Relaxed structures from a DFT study of these cases:
- N on Si's site with added H near the interface of SiO2 on Si(001) (model 3)
- N on Si's site near the interface of SiO2 on Si(001) (model 3)

They can include metastable forms and reference structures, such as a clean host or a free molecule. Learned potentials proposed many of the starting structures, and made any amorphous part.

A periodic cell (H6NO69Si132, net moment 1 μB), relaxed in r2SCAN:
208
Lattice="10.8886 0 0 0 10.8886 0 0.5359 0.1607 30.0152" pbc="T T T"
O 8.348 2.672 0.244
O 2.839 8.158 0.153
Si 4.425 4.094 0.636
Si 1.683 7.07 0.612
Si 3.954 9.283 0.63
Si 1.313 1.245 0.72
Si 9.162 9.07 0.741
Si 7.269 1.538 0.773
Si 9.466 3.738 0.83
Si 7.48 7.338 0.769
Si 2.844 5.381 1.856
Si 5.603 8.171 1.94
Si 8.353 5.478 1.971
Si 0.114 8.175 1.97
Si 2.853 10.882 1.98
Si 5.702 2.745 2.057
Si 8.318 10.81 2.093
Si 0.072 2.578 2.177
Si 4.259 1.349 3.327
Si 1.519 4.044 3.323
Si 4.252 6.725 3.268
Si 7.021 4.116 3.413
Si 9.745 6.748 3.377
Si 1.484 9.522 3.357
Si 6.869 9.522 3.408
Si 9.661 1.219 3.516
Si 2.881 8.106 4.648
Si 2.887 2.696 4.693
Si 0.192 5.386 4.737
Si 5.587 5.423 4.726
Si 8.306 8.12 4.689
Si 8.331 2.679 4.774
Si 0.171 10.801 4.822
Si 5.562 10.886 4.763
Si 1.54 1.328 6.09
Si 6.953 1.325 6.124
Si 4.238 4.048 6.082
Si 9.729 4.018 6.109
Si 1.546 6.76 6.074
Si 6.962 6.771 6.084
Si 9.659 9.438 6.112
Si 4.21 9.474 6.066
Si 5.598 2.694 7.449
Si 8.332 5.381 7.422
Si 0.153 8.088 7.442
Si 5.588 8.131 7.437
Si 2.871 10.838 7.442
Si 0.199 2.663 7.484
Si 2.884 5.403 7.459
Si 8.315 10.815 7.473
Si 4.245 1.32 8.781
Si 9.695 1.295 8.816
Si 6.977 4.038 8.805
Si 9.7 6.707 8.797
Si 4.234 6.78 8.821
Si 6.949 9.442 8.843
Si 1.499 9.473 8.791
Si 1.568 4.019 8.855
Si 5.613 5.409 10.147
Si 5.577 10.86 10.14
Si 2.977 2.676 10.22
Si 8.331 2.662 10.164
Si 11.05 5.361 10.176
Si 8.306 8.003 10.17
Si 2.852 8.142 10.181
Si 11.048 10.813 10.173
Si 1.571 1.299 11.495
Si 6.925 1.319 11.506
Si 1.526 6.715 11.528
Si 9.659 9.391 11.462
Si 4.216 9.542 11.518
Si 9.679 4.02 11.551
Si 4.386 4.055 11.609
Si 6.955 6.644 11.616
Si 8.251 10.743 12.743
Si 11.106 2.652 12.818
Si 10.926 7.98 12.841
Si 5.595 8.164 12.805
Si 2.962 5.414 12.897
Si 2.913 10.923 12.946
Si 5.89 2.826 13.032
Si 8.156 5.088 13.043
N 7.256 3.719 13.882
Si 9.622 1.242 13.966
Si 1.426 9.403 14.104
Si 1.558 4.055 14.194
Si 4.268 6.904 14.22
Si 6.877 9.505 14.224
Si 9.526 6.662 14.325
Si 4.288 1.511 14.376
Si 8.216 2.721 15.085
Si 10.888 10.731 15.346
Si 2.792 8.17 15.533
Si 11.068 5.384 15.552
Si 8.227 8.191 15.637
Si 5.543 10.886 15.635
Si 3.014 3.036 15.768
Si 5.65 5.963 15.842
O 1.039 0.876 16.082
Si 9.901 3.627 16.524
Si 7.207 1.265 16.718
Si 9.356 9.82 16.841
Si 1.717 6.579 16.888
Si 3.96 9.661 16.888
Si 4.141 4.686 16.958
Si 0.676 2.049 17.144
O 8.364 0.2 17.23
O 2.169 2.709 17.199
Si 6.879 7.277 17.338
O 2.887 5.614 17.51
H 3.044 10.633 17.549
H 9.36 4.006 17.843
O 6.762 2.164 18.005
O 0.972 7.333 18.121
O 4.916 4.062 18.249
O 9.858 9.092 18.234
Si 5.346 8.66 18.438
O 11.052 1.325 18.497
Si 6.282 3.452 18.855
O 7.482 4.546 18.939
O 9.513 6.492 18.919
Si 10.529 7.766 18.912
Si 7.938 6.1 19.154
O 5.923 9.947 19.297
O 4.763 7.605 19.567
Si 10.863 1.314 20.098
O 5.899 2.996 20.344
O 10.985 8.189 20.405
O 9.287 1.276 20.528
O 0.681 2.654 20.625
O 0.642 10.832 20.674
O 7.728 6.394 20.752
Si 5.612 10.462 20.806
O 4.564 0.796 20.875
O 3.281 3.06 20.954
Si 4.704 2.371 21.231
Si 4.568 7.705 21.178
Si 10.887 9.501 21.346
O 1.577 5.014 21.389
O 6.996 10.998 21.42
Si 1.795 3.395 21.52
O 3.037 7.31 21.508
Si 8.567 0.327 21.641
O 4.955 9.22 21.622
O 9.307 9.777 21.608
O 5.511 6.685 21.999
Si 7.018 6.141 22.192
Si 2.31 6.115 22.32
O 7.004 4.574 22.629
O 0.752 9.225 22.739
O 5.183 2.599 22.762
O 1.557 2.834 23.015
O 8.759 0.992 23.093
O 3.438 5.278 23.125
O 1.306 6.748 23.408
O 7.721 6.982 23.384
Si 6.203 3.538 23.599
H 2.016 3.23 23.764
Si 0.657 8.133 23.925
O 10.017 7.828 24.275
Si 8.067 1.221 24.527
O 7.181 2.576 24.453
O 5.349 4.422 24.656
Si 3.904 5.133 24.654
Si 8.599 7.246 24.718
O 7.16 10.808 24.922
O 1.399 8.694 25.228
O 2.76 4.176 25.304
O 3.998 6.581 25.35
O 8.779 5.84 25.52
O 9.276 1.438 25.577
O 7.942 8.369 25.69
O 5.423 8.823 25.73
Si 6.866 9.557 25.925
H 2.861 10.644 25.897
O 0.751 2.667 26.155
Si 4.518 7.665 26.437
Si 2.152 9.475 26.426
Si 2.029 3.55 26.603
Si 10.149 2.237 26.669
O 9.371 3.627 27.002
Si 8.978 5.205 26.999
O 3.228 8.419 27.066
O 3.106 2.608 27.352
O 5.278 4.141 27.417
O 6.924 10.176 27.426
O 5.368 6.827 27.545
O 1.073 9.973 27.526
O 1.612 4.782 27.553
O 5.366 1.431 27.743
O 10.172 6.037 27.743
O 7.586 5.372 27.793
O 10.352 1.202 27.909
Si 4.563 2.806 28.018
Si 6.008 5.438 28.092
Si 6.149 0.219 28.497
Si 0.585 5.509 28.563
Si 11.022 10.763 28.577
O 9.923 9.727 29.182
O 1.402 6.692 29.299
O 5.102 10.171 29.307
H 7.731 7.258 29.351
O 7.216 0.912 29.484
O 4.43 3.093 29.608
O 10.943 4.407 29.612
H 2.384 2.344 29.747
O 5.778 5.337 29.703
O 0.976 0.305 29.885

A periodic cell (H6NO69Si132, charge -1), relaxed in r2SCAN:
208
Lattice="10.8886 0 0 0 10.8886 0 0.5359 0.1607 30.0152" pbc="T T T"
O 2.809 8.162 0.141
O 8.32 2.674 0.241
Si 1.656 7.076 0.616
Si 3.927 9.286 0.62
Si 1.285 1.252 0.732
Si 4.404 4.096 0.658
Si 9.133 9.071 0.735
Si 7.241 1.546 0.786
Si 9.44 3.735 0.835
Si 7.454 7.337 0.761
Si 2.808 5.38 1.853
Si 5.571 8.165 1.929
Si 8.324 5.475 1.966
Si 0.082 8.174 1.97
Si 2.825 10.877 1.977
Si 5.673 2.744 2.073
Si 8.285 10.805 2.091
Si 10.925 2.573 2.185
Si 4.226 1.339 3.33
Si 1.484 4.041 3.319
Si 4.215 6.718 3.261
Si 6.993 4.117 3.417
Si 9.711 6.743 3.374
Si 1.453 9.518 3.355
Si 6.832 9.514 3.401
Si 9.625 1.21 3.518
Si 2.844 8.095 4.643
Si 2.845 2.685 4.684
Si 0.151 5.374 4.734
Si 5.542 5.413 4.719
Si 8.262 8.108 4.684
Si 8.29 2.665 4.774
Si 0.133 10.79 4.82
Si 5.523 10.869 4.763
Si 1.498 1.322 6.083
Si 6.912 1.306 6.123
Si 4.202 4.021 6.072
Si 9.682 4.006 6.102
Si 1.509 6.745 6.066
Si 6.901 6.768 6.075
Si 9.616 9.426 6.103
Si 4.167 9.458 6.066
Si 5.544 2.656 7.45
Si 2.855 5.381 7.44
Si 8.252 5.355 7.395
Si 10.991 8.066 7.425
Si 2.825 10.826 7.429
Si 0.143 2.644 7.475
Si 5.542 8.126 7.452
Si 8.269 10.792 7.474
Si 9.608 6.691 8.746
Si 4.212 1.261 8.796
Si 9.636 1.278 8.815
Si 1.531 3.996 8.818
Si 6.916 4.004 8.796
Si 4.197 6.747 8.819
Si 1.446 9.463 8.763
Si 6.9 9.441 8.869
Si 10.96 5.335 10.072
Si 2.796 8.126 10.136
Si 2.932 2.643 10.182
Si 8.236 2.611 10.164
Si 5.57 5.368 10.16
Si 8.251 7.977 10.173
Si 5.554 10.849 10.22
Si 10.987 10.782 10.16
Si 1.352 6.75 11.394
Si 1.541 1.25 11.454
Si 9.637 3.982 11.455
Si 4.188 9.435 11.531
Si 9.572 9.391 11.471
Si 6.815 1.399 11.631
Si 4.297 4.019 11.589
Si 6.943 6.588 11.637
Si 11.012 2.587 12.721
Si 2.741 5.417 12.665
Si 10.851 7.988 12.844
Si 8.151 10.713 12.772
Si 5.515 8.002 12.874
Si 2.879 10.847 12.894
Si 8.249 5.059 13.028
Si 5.773 3.033 13.25
N 7.435 3.684 13.851
Si 9.621 1.164 13.951
Si 1.427 4.042 14.012
Si 4.066 6.643 14.131
Si 1.408 9.377 14.079
Si 4.229 1.44 14.277
Si 6.796 9.413 14.259
Si 9.545 6.636 14.38
Si 8.318 2.706 15.073
Si 4.807 4.605 15.08
Si 10.879 10.684 15.35
Si 3.004 3.107 15.45
Si 2.825 8.15 15.447
Si 0.293 5.381 15.571
Si 5.531 10.915 15.622
Si 8.056 8.018 15.718
O 1.021 0.793 16.16
Si 9.99 3.623 16.507
Si 7.243 1.286 16.699
Si 3.988 9.627 16.844
Si 9.284 9.723 16.808
Si 1.923 6.603 16.903
O 2.285 2.839 16.955
Si 0.813 2.106 17.088
O 8.349 0.15 17.216
Si 4.877 5.48 17.189
O 3.303 5.934 17.531
Si 6.715 7.091 17.513
H 3.008 10.533 17.507
H 9.436 3.984 17.827
O 6.841 2.211 17.999
O 1.069 7.259 18.138
O 9.95 9.071 18.175
O 5.22 4.337 18.313
O 0.417 1.505 18.547
Si 5.331 8.667 18.476
Si 6.456 3.491 18.908
O 9.576 6.521 18.946
Si 10.624 7.764 18.883
O 7.728 4.483 19.143
Si 8.027 6.093 19.251
O 5.881 9.987 19.306
O 4.661 7.698 19.639
Si 10.961 1.385 20.109
O 5.942 2.962 20.337
O 11.079 8.236 20.368
O 9.363 1.31 20.474
O 0.709 10.881 20.679
O 0.692 2.708 20.77
O 7.839 6.439 20.848
Si 5.642 10.497 20.823
O 4.574 0.811 20.943
O 3.319 3.101 20.948
Si 4.735 2.395 21.233
Si 4.59 7.765 21.249
Si 10.94 9.536 21.312
O 7.051 0.171 21.359
O 1.64 5.067 21.439
O 9.354 9.81 21.547
Si 8.623 0.366 21.58
Si 1.861 3.447 21.579
O 3.068 7.401 21.657
O 5.058 9.256 21.701
O 5.542 6.692 21.99
Si 7.052 6.178 22.234
Si 2.345 6.162 22.395
O 7.042 4.608 22.668
O 0.756 9.236 22.733
O 5.198 2.652 22.768
O 8.795 1.006 23.054
O 1.688 2.89 23.085
O 3.476 5.31 23.181
O 1.308 6.762 23.473
O 7.691 7.032 23.454
Si 6.233 3.561 23.613
H 2.162 3.289 23.82
Si 0.658 8.167 23.935
O 10.018 7.865 24.297
O 7.208 2.571 24.439
Si 8.102 1.22 24.489
O 5.39 4.43 24.695
Si 3.949 5.147 24.702
Si 8.608 7.277 24.759
O 7.201 10.803 24.9
O 1.403 8.752 25.228
O 2.8 4.191 25.348
O 4.035 6.595 25.392
O 9.308 1.44 25.543
O 8.789 5.858 25.538
O 5.445 8.843 25.747
O 7.969 8.391 25.755
Si 6.888 9.583 25.935
H 2.869 10.685 25.931
O 0.75 2.688 26.151
Si 2.157 9.508 26.439
Si 4.537 7.694 26.467
Si 2.022 3.566 26.62
Si 10.15 2.243 26.655
O 9.358 3.625 26.99
Si 8.962 5.201 27.008
O 3.236 8.449 27.069
O 3.075 2.612 27.385
O 5.227 4.173 27.436
O 6.923 10.227 27.423
O 1.071 9.984 27.54
O 1.588 4.799 27.556
O 5.375 6.861 27.589
O 5.345 1.454 27.743
O 7.56 5.352 27.788
O 10.142 6.033 27.77
O 10.341 1.207 27.894
Si 4.537 2.822 28.037
Si 5.989 5.45 28.116
Si 6.123 0.24 28.5
Si 0.561 5.509 28.579
Si 11.004 10.771 28.58
O 9.902 9.733 29.174
O 1.373 6.7 29.301
H 7.709 7.258 29.342
O 5.077 10.174 29.29
O 7.179 0.928 29.496
O 4.415 3.095 29.626
O 10.93 4.395 29.619
O 5.771 5.334 29.724
H 2.357 2.354 29.763
O 0.946 0.319 29.889

A periodic cell (H6NO69Si132, charge -1), relaxed in r2SCAN:
208
Lattice="10.8886 0 0 0 10.8886 0 0.5359 0.1607 30.0152" pbc="T T T"
O 8.299 2.732 0.249
O 2.793 8.223 0.152
Si 4.397 4.124 0.639
Si 1.642 7.125 0.609
Si 3.918 9.342 0.631
Si 1.28 1.325 0.721
Si 7.237 1.585 0.786
Si 9.409 3.806 0.841
Si 7.441 7.416 0.784
Si 9.139 9.132 0.761
Si 2.808 5.436 1.851
Si 2.818 0.069 1.98
Si 8.302 5.553 1.987
Si 0.083 8.234 1.988
Si 5.561 8.246 1.958
Si 5.666 2.801 2.076
Si 8.292 10.877 2.115
Si 10.91 2.646 2.183
Si 4.209 1.425 3.348
Si 1.468 4.121 3.33
Si 4.199 6.801 3.278
Si 6.958 4.209 3.43
Si 9.693 6.826 3.397
Si 1.44 9.608 3.366
Si 6.823 9.606 3.427
Si 9.611 1.308 3.544
Si 2.836 2.782 4.713
Si 2.835 8.195 4.661
Si 8.259 8.209 4.714
Si 5.517 0.086 4.786
Si 8.274 2.784 4.787
Si 0.144 5.47 4.755
Si 5.527 5.521 4.758
Si 0.129 10.889 4.845
Si 1.488 1.424 6.123
Si 6.892 1.443 6.14
Si 4.168 4.147 6.114
Si 9.662 4.122 6.13
Si 1.492 6.859 6.089
Si 6.901 6.885 6.119
Si 9.606 9.538 6.14
Si 4.156 9.57 6.088
Si 2.827 0.048 7.477
Si 8.265 0.062 7.484
Si 5.535 2.805 7.482
Si 11.012 2.764 7.503
Si 2.809 5.507 7.496
Si 8.271 5.494 7.454
Si 10.994 8.185 7.468
Si 5.538 8.265 7.484
Si 4.177 1.442 8.826
Si 6.918 4.148 8.84
Si 9.628 6.835 8.831
Si 4.185 6.883 8.838
Si 1.45 9.572 8.825
Si 9.643 1.4 8.864
Si 1.442 4.139 8.885
Si 6.882 9.648 8.874
Si 8.264 8.224 10.148
Si 5.539 0.181 10.247
Si 2.847 2.788 10.219
Si 8.274 2.776 10.209
Si 5.56 5.527 10.181
Si 2.81 8.239 10.205
Si 11.007 10.916 10.222
Si 10.915 5.461 10.251
Si 1.441 6.82 11.533
Si 6.926 6.883 11.538
Si 9.599 9.546 11.539
Si 4.164 9.675 11.531
Si 1.489 1.413 11.564
Si 4.241 4.16 11.567
Si 6.888 1.563 11.675
Si 9.534 4.114 11.679
Si 5.552 8.304 12.802
Si 10.993 2.722 12.92
Si 2.855 5.502 12.886
Si 10.89 8.081 12.873
Si 8.22 10.919 12.863
Si 2.882 0.131 12.98
Si 7.998 5.395 13.041
Si 5.724 3.157 13.119
N 6.57 4.628 13.859
Si 1.435 9.452 14.132
Si 9.579 1.337 14.2
Si 1.553 4.058 14.238
Si 4.254 6.948 14.151
Si 6.895 9.552 14.267
Si 4.352 1.531 14.401
Si 9.573 6.694 14.363
Si 5.822 5.584 15.223
Si 10.902 10.74 15.407
Si 2.826 8.213 15.52
Si 8.333 2.718 15.586
Si 11.1 5.35 15.645
Si 8.262 8.18 15.649
Si 5.664 10.959 15.718
Si 3.05 2.945 15.754
O 1.108 0.849 16.124
Si 4.348 4.575 16.666
Si 10.135 3.564 16.826
Si 1.88 6.529 16.856
Si 4.057 9.649 16.865
Si 9.457 9.695 16.93
Si 7.421 1.12 16.991
Si 6.896 6.951 17.107
O 3.229 5.656 17.248
Si 0.876 1.982 17.264
O 2.401 2.569 17.265
O 8.398 10.791 17.552
H 3.178 10.529 17.687
O 5.205 4.011 17.931
H 9.811 3.96 18.212
O 1.194 7.058 18.248
O 10.144 8.905 18.199
O 6.839 1.907 18.321
Si 5.395 8.411 18.288
O 0.398 1.163 18.585
Si 6.376 3.37 18.827
O 9.603 6.386 18.923
Si 10.715 7.575 18.935
O 7.642 4.383 18.955
Si 8.023 5.969 19.068
O 6.061 9.657 19.181
O 4.744 7.43 19.456
Si 10.934 1.142 20.148
O 5.734 3.191 20.291
O 11.107 8.019 20.448
O 9.336 1.04 20.469
O 4.763 0.747 20.622
Si 5.685 10.306 20.622
O 7.722 6.33 20.657
O 0.615 2.503 20.781
O 0.724 10.68 20.76
O 3.217 2.801 21.035
Si 4.73 2.279 21.15
Si 4.54 7.612 21.055
O 7.056 10.737 21.348
O 1.605 4.864 21.42
O 3.028 7.181 21.441
O 4.86 9.16 21.438
Si 10.969 9.33 21.382
Si 1.772 3.243 21.613
O 9.383 9.58 21.631
Si 8.611 11.003 21.592
O 5.517 6.665 21.926
Si 7.014 6.095 22.099
Si 2.348 5.997 22.303
O 6.984 4.534 22.565
O 5.273 2.445 22.677
O 0.811 9.08 22.798
O 8.771 0.839 23.026
O 1.544 2.776 23.143
O 3.511 5.194 23.098
O 7.704 6.927 23.32
O 1.378 6.614 23.438
Si 6.232 3.449 23.516
H 2.009 3.224 23.857
Si 0.674 7.971 23.956
O 10.026 7.641 24.237
O 7.27 2.537 24.355
Si 8.129 1.171 24.458
O 5.358 4.263 24.619
Si 3.97 5.078 24.63
Si 8.563 7.175 24.667
O 7.201 10.804 24.939
O 2.778 4.223 25.337
O 4.139 6.537 25.296
O 1.328 8.522 25.314
O 9.363 1.429 25.476
O 8.666 5.781 25.509
O 7.962 8.349 25.627
O 5.449 8.83 25.732
H 2.807 10.519 25.815
Si 6.902 9.545 25.922
O 0.779 2.707 26.166
Si 4.574 7.633 26.408
Si 2.135 9.369 26.428
Si 10.175 2.225 26.616
Si 2.06 3.574 26.63
O 9.353 3.586 26.968
Si 8.97 5.168 26.977
O 3.255 8.338 27.037
O 3.142 2.609 27.341
O 5.318 4.146 27.418
O 6.949 10.161 27.433
O 5.435 6.825 27.528
O 1.659 4.773 27.63
O 10.207 6.012 27.636
O 1.11 9.922 27.56
O 5.401 1.438 27.732
O 10.367 1.168 27.838
O 7.632 5.346 27.863
Si 4.596 2.812 28.015
Si 6.044 5.437 28.109
Si 6.166 0.219 28.494
Si 0.576 5.536 28.554
Si 11.045 10.764 28.564
O 9.931 9.763 29.197
O 1.353 6.749 29.291
O 5.093 10.193 29.296
H 7.689 7.339 29.364
O 7.211 0.922 29.502
O 4.443 3.106 29.602
O 10.87 4.481 29.614
O 5.762 5.363 29.71
H 2.343 2.456 29.772
O 0.992 0.374 29.85

A periodic cell (H6NO69Si132, charge -1), relaxed in r2SCAN:
208
Lattice="10.8886 0 0 0 10.8886 0 0.5359 0.1607 30.0152" pbc="T T T"
O 2.801 8.172 0.157
O 8.305 2.683 0.253
Si 4.389 4.091 0.641
Si 1.649 7.079 0.621
Si 3.921 9.294 0.638
Si 1.276 1.265 0.734
Si 7.233 1.542 0.786
Si 9.418 3.752 0.847
Si 7.439 7.355 0.785
Si 9.128 9.082 0.754
Si 2.806 5.387 1.862
Si 8.303 5.491 1.992
Si 0.075 8.182 1.981
Si 5.561 8.185 1.96
Si 2.814 10.896 1.989
Si 5.653 2.744 2.064
Si 8.28 10.821 2.11
Si 10.911 2.59 2.193
Si 4.209 1.361 3.35
Si 1.471 4.061 3.338
Si 4.203 6.736 3.284
Si 6.953 4.127 3.421
Si 9.697 6.767 3.396
Si 1.436 9.539 3.368
Si 6.824 9.541 3.429
Si 9.606 1.241 3.54
Si 2.833 2.712 4.716
Si 5.526 5.43 4.749
Si 2.828 8.121 4.661
Si 8.258 8.138 4.714
Si 8.261 2.701 4.789
Si 0.142 5.405 4.757
Si 0.117 10.816 4.838
Si 5.512 10.902 4.788
Si 1.474 1.351 6.11
Si 4.169 4.066 6.12
Si 9.649 4.051 6.115
Si 1.494 6.784 6.099
Si 6.909 6.78 6.096
Si 4.155 9.484 6.082
Si 9.605 9.466 6.143
Si 6.89 1.351 6.154
Si 5.534 8.13 7.446
Si 2.813 10.856 7.45
Si 5.538 2.722 7.49
Si 10.984 2.687 7.48
Si 2.808 5.422 7.505
Si 8.276 5.415 7.461
Si 10.989 8.111 7.472
Si 8.253 10.844 7.508
Si 4.165 1.337 8.8
Si 6.924 4.071 8.848
Si 9.639 6.756 8.848
Si 6.883 9.447 8.848
Si 1.449 9.501 8.817
Si 9.614 1.344 8.861
Si 1.413 4.052 8.861
Si 4.202 6.78 8.854
Si 5.522 10.863 10.133
Si 2.828 2.71 10.166
Si 8.244 2.698 10.243
Si 5.569 5.415 10.222
Si 8.257 8.067 10.224
Si 2.814 8.155 10.186
Si 10.989 10.857 10.189
Si 10.928 5.388 10.263
Si 1.486 1.341 11.521
Si 6.785 1.348 11.519
Si 4.247 3.987 11.535
Si 1.494 6.742 11.542
Si 9.605 9.49 11.524
Si 4.162 9.562 11.529
Si 9.532 4.071 11.706
Si 6.939 6.691 11.679
Si 10.965 8.088 12.838
Si 5.588 8.227 12.818
Si 8.205 10.895 12.804
Si 11.055 2.724 12.87
Si 2.967 5.429 12.869
Si 2.847 10.937 12.942
Si 5.646 2.786 12.959
Si 8.196 5.356 13.297
Si 9.479 1.487 14.083
Si 1.434 9.462 14.105
Si 1.588 4.082 14.207
Si 4.42 6.798 14.203
Si 6.896 9.557 14.245
Si 4.223 1.446 14.301
Si 9.694 6.837 14.37
N 7.45 4.644 14.821
Si 10.858 10.85 15.319
Si 8.225 3.09 15.431
Si 2.905 8.187 15.453
Si 0.284 5.437 15.591
Si 6.089 5.589 15.566
Si 5.592 10.969 15.632
Si 3.072 2.988 15.72
Si 8.279 8.263 15.658
O 1.069 0.939 16.05
Si 10.095 3.722 16.743
Si 7.254 1.336 16.816
Si 4.361 4.607 16.77
Si 1.904 6.604 16.832
Si 4.043 9.664 16.849
Si 9.413 9.878 16.854
Si 0.809 2.067 17.184
O 2.322 2.674 17.213
Si 6.94 7.135 17.229
O 8.414 0.246 17.287
O 3.221 5.706 17.278
H 3.095 10.555 17.578
O 5.05 4.059 18.147
H 9.784 4.109 18.136
O 1.142 7.253 18.138
O 6.785 2.06 18.21
O 10.038 9.095 18.18
Si 5.4 8.544 18.34
O 11.207 1.271 18.515
Si 6.355 3.466 18.88
O 7.603 4.511 18.917
O 9.608 6.526 18.923
Si 10.679 7.757 18.869
Si 8.035 6.087 19.11
O 6.038 9.817 19.207
O 4.785 7.544 19.51
Si 10.94 1.285 20.1
O 5.885 3.168 20.386
O 11.122 8.191 20.371
O 9.355 1.221 20.494
O 0.689 2.651 20.65
O 4.706 0.816 20.704
O 7.783 6.353 20.721
Si 5.691 10.422 20.672
O 0.73 10.832 20.729
O 3.287 2.975 20.994
Si 4.601 7.699 21.113
Si 4.754 2.36 21.198
Si 10.971 9.473 21.337
O 7.067 10.923 21.336
O 1.637 4.997 21.378
Si 1.815 3.376 21.539
O 3.08 7.298 21.492
O 4.96 9.234 21.514
Si 8.626 0.267 21.593
O 9.383 9.725 21.576
O 5.558 6.71 21.958
Si 7.051 6.131 22.152
Si 2.366 6.101 22.307
O 7.002 4.574 22.633
O 5.236 2.52 22.743
O 0.791 9.185 22.756
O 1.544 2.858 23.045
O 8.774 0.932 23.054
O 3.495 5.263 23.114
O 1.363 6.717 23.41
O 7.753 6.971 23.354
Si 6.223 3.502 23.577
H 2 3.263 23.79
Si 0.688 8.088 23.932
O 10.052 7.759 24.281
O 7.233 2.56 24.419
Si 8.1 1.194 24.489
O 5.347 4.34 24.656
Si 3.933 5.11 24.65
Si 8.608 7.223 24.702
O 7.181 10.799 24.919
O 1.405 8.653 25.248
O 2.75 4.206 25.311
O 4.059 6.558 25.34
O 9.318 1.417 25.531
O 8.74 5.817 25.518
O 7.964 8.365 25.666
O 5.442 8.814 25.73
Si 6.885 9.55 25.921
H 2.854 10.615 25.916
O 0.758 2.675 26.148
Si 4.546 7.647 26.435
Si 2.155 9.439 26.444
Si 10.158 2.22 26.644
Si 2.033 3.554 26.607
O 9.36 3.6 26.979
Si 8.971 5.18 26.99
O 3.247 8.385 27.064
O 3.117 2.599 27.326
O 5.288 4.133 27.419
O 6.925 10.169 27.425
O 5.398 6.818 27.547
O 1.076 9.932 27.55
O 1.618 4.757 27.594
O 5.365 1.422 27.744
O 10.181 6.015 27.704
O 7.598 5.343 27.82
O 10.357 1.178 27.877
Si 4.564 2.799 28.015
Si 6.017 5.424 28.107
Si 6.142 0.206 28.501
Si 0.57 5.502 28.572
Si 11.017 10.749 28.579
O 9.905 9.732 29.19
O 1.373 6.699 29.3
O 5.088 10.162 29.306
H 7.687 7.277 29.367
O 7.203 0.903 29.49
O 4.403 3.095 29.598
O 10.891 4.423 29.623
O 5.761 5.327 29.711
H 2.34 2.378 29.768
O 0.965 0.319 29.878
